{"compound": "magnesium oxide", "space_group": "Fm-3m", "system": "hydrogen interstitial adjacent to titanium at the magnesium position, charge 0, spin 1/2, about Cs symmetry, nucleus: O with 1 H at 2.01 Å, 5 Mg at 2.01 to 2.26 Å and 1 Ti at 2.15 Å, 2.15 Å from the atom with the most spin, mean of 2 alike", "method": "HSE06", "atomic p spin population ρp (PAW sphere) [electrons]": 0.001}
{"compound": "wurtzite GaN", "space_group": "P63mc", "system": "Ge on Ga's site next to Li on Ga's site, charge 0, spin 1/2, about Cs symmetry, nucleus: N with 4 Ga at 1.95 Å, 2.99 Å from the atom with the most spin", "method": "HSE06", "atomic p spin population ρp (PAW sphere) [electrons]": 0.034}
{"compound": "zincite (zinc oxide)", "system": "gallium at the zinc position adjacent to copper at the zinc position, charge +1, spin 1/2, about C1 symmetry, nucleus: O with 1 Cu at 1.92 Å and 3 Zn at 1.96 to 2.00 Å, 1.92 Å from the atom with the most spin", "method": "HSE06", "atomic p spin population ρp (PAW sphere) [electrons]": 0.042}
{"compound": "h-boron nitride", "system": "silicon at the boron position adjacent to beryllium at the boron position, at the measured lattice, charge +1, spin 1/2, about C1 symmetry, nucleus: N with 2 B at 1.45 to 1.46 Å and 1 Be at 1.58 Å, with the most spin", "method": "HSE06", "atomic p spin population ρp (PAW sphere) [electrons]": 0.371}